Calculated properties

formula; symmetry; case; functional; result
HfTi4C5; C2/m; (100) surface, 8.9 Å film; DFT-r2SCAN; "mean distance to the closest neighbouring atom 2.069 Å; geometric slab thickness excluding atomic radii 7.757 Å; closest atom–atom distance 1.992 Å"
orthorhombic calcium gallium nitride (Ca5Ga2N4); Cmce; -; PET-MAD-S 1.6+D3(BJ) (machine-learned potential); ΔHf -1.0 eV atom⁻¹